diamond cubic Si (Fd-3m), S on Si's site, in the growth that favours it most / r²SCAN with HSE06 band edges (remark: further charges may be stable) / formation energy for E_F in the middle of the band gap: 2.34 eV
inverse perovskite Sr3GeO (Pnma, #62), point defect La_{Sr}, 4c position, (x, y, z) = (0.01, 0.25, 0.06), growth chemical potentials minimizing the defect's E_form / r²SCAN+rVV10 with HSE06 band edges / formation energy for E_F in the middle of the band gap: 0.08 eV